DFT results

Calculations on the (0 0 1) surface plane of SrPdP (P2_1/c, monoclinic) with r2SCAN meta-GGA yield a work function of 3.4 eV.
Calculations on the (311) surface of rock-salt ScC (Fm-3m) with DFT (PBE) yield a work function of 2.8 eV.
With r²SCAN+rVV10, we obtain for the (2 1 1) surface plane of Ta3Sb (Pm-3n, cubic) a work function of 3.9 eV.
With r²SCAN+rVV10, we obtain for the (11-20) surface plane of MoH2 (molybdenum dihydride) (P6_3mc, hexagonal) a work function of 4.2 eV.
Calculations on the (0 0 1) surface plane of Sr2InN (Cmcm, orthorhombic) with r²SCAN+rVV10 yield a work function of 3.0 eV.
Calculations on the (010) surface of MgCoGa2 (Pnma) (no spin) with r2SCAN meta-GGA yield a work function of 4.0 eV.
Calculations on the (0001) surface plane of YAl2Si2 (P-3m1, trigonal) with r2SCAN meta-GGA yield a work function of 4.2 eV.
Calculations on the (10-13) surface plane of Hf2S (dihafnium sulfide) (P6_3/mmc, hexagonal) with r2SCAN meta-GGA yield a work function of 3.7 eV.
Calculations on the (1 1 1) surface plane of CrBe3 (Pm-3m, cubic) (spin polarization neglected) with DFT (PBE) yield a work function of 4.8 eV.
With r²SCAN+rVV10, we obtain for the (10-12) surface plane of ScPo (scandium polonide) (P6_3/mmc, hexagonal) a work function of 3.2 eV.
With r2SCAN meta-GGA, we obtain for the (0 1 2) surface plane of Ba2Rh5B4 (Fddd, orthorhombic) a work function of 2.7 eV.
With r2SCAN meta-GGA, we obtain for the (1 0 1) surface plane of NaAuSn (Pnma, orthorhombic) a work function of 3.2 eV.